Simulation summary

| Crystal | System | Theory | Remark | Result |
|---|---|---|---|---|
| an extra Rh atom in amorphous Al2O3 | charge +3, mean over cells' lowest sites | r2SCAN | this method missed its lab check; a learned potential made the glass | distance from Rh to its nearest neighbor 1.96 angstrom |
| amorphous Ta2O5 with 4.7 OH/nm² | reaction O-H* + Ru(PhEt)(Et-chd) → O-Ru(Et-chd)(PhEt·H)* (Ru(PhEt)(Et-chd) = (1-ethyl-1,4-cyclohexadiene)(ethylbenzene)ruthenium), supercell area of 1.27 nm² | HSE06-D3(BJ)//r2SCAN+rVV10 | not checked against measurements; one patch of a glass that a learned potential made; the path runs on past a lower product; the slab has a lower form | energy change of reaction from isolated reactants to adsorbed products -1.04 eV |
| CsCl-type CuY | geometry optimized at the r²SCAN level | HSE06 | - | Sharvin conductance per unit area through the (001) plane 0.595 ×10¹⁵ S/m²; Sharvin conductance per unit area through the (110) plane 0.660 ×10¹⁵ S/m²; Sharvin conductance per unit area through the (111) plane 0.688 ×10¹⁵ S/m² |
| the reaction Mo(NH2)(CO)2* → Mo(NH)(CO)2* + H* on Mo/N-terminated β-Mo2N(001) | - | optB88-vdW//rev-vdW-DF2 | this method puts whole depositions too far uphill; the surface itself rearranges | ΔE_rxn (species adsorbed separately) 0.47 eV |